Computed values

diamond cubic silicon (Fd$\bar{3}$m), C–Au defect pair (CSi–AuSi), charge -1, spin 1, about C3v symmetry, nucleus: Au with 1 C at 2.26 Å and 3 Si at 2.46 to 2.47 Å, part of the defect and with the most spin; r2SCAN on HSE06 geometries; net spin on the atom (in its Voronoi cell) 0.358 electrons